Formula; Space group; Case; Method; Result; observed
alpha-lithium oxide; -; -; r2SCAN meta-GGA; "unit cell dimension a 4.564 Å; crystal density 2.088 g/cc; ⟨dNN⟩ 1.976 Å; smallest interatomic separation 1.976 Å"; a = 4.628 Å (antifluorite), density 2 g/cm³ (293 K)
zinc-blende SiGe; F-43m; -; GFN1-xTB (tight binding); volume 23.1 A^3/atom; -
Ir2YSi2; I4/mmm, No. 139; Ge(Si) center, 1 of 10 replaced; PET-OMat-S (machine-learned potential); substitution energy E_sub 0.84 eV; -
Nb2InScO8; P2, No. 3; neutral F(i) center, simulation box of 24 atoms; GGA-PBEsol; "total spin magnetic moment of the cell 1 μB; max. atomic spin moment ms 0.339 μB"; -
magnesium metagermanate; R32, No. 155; -; SevenNet-0 (machine-learned potential); "isotropic shear modulus μ (Hill approximation) 86.24 GPa; Young's modulus E in the Hill approximation 220.7 GPa; elastic constant C11 291.1 GPa; elastic constant C12 130.5 GPa; elastic constant C13 90.80 GPa; elastic constant C33 296.4 GPa"; -
NiCoSi4; C2/m, No. 12; (100) facet, 6.2 Å slab; GGA-PBEsol; "⟨dNN⟩ 2.269 Å; z_max − z_min of the slab's atomic positions 4.416 Å; smallest interatomic separation 2.246 Å"; -
Ga2Al3As5; R3m; (11-20) surface, 6.1 Å film; DFT-LDA; E_vac − E_CBM 4.98 eV; -
R8 Si; R-3; (11-20) surface, 11.8 Å film, hydrogen-capped; GGA-PBE; E_vac − E_CBM 3.92 eV; -
L11 NiCu; R-3m; (10-10) surface, 3.6 Å film; GGA-PBEsol; E_surf 2.36 J m-2; -
Zn4MgO5; Cm, No. 8; neutral H(i) center, simulation box of 30 atoms; r2SCAN meta-GGA; maximum atomic displacement in the host lattice 0.364 Å; -
Au2RbCs; P4/mmm, No. 123; -; DFT-LDA; volume 31.7 A^3/atom; -
In2PAs; R-3m; (11-20) surface, 9.8 Å film; GGA-PBEsol; computed energy band gap 0.00 eV; -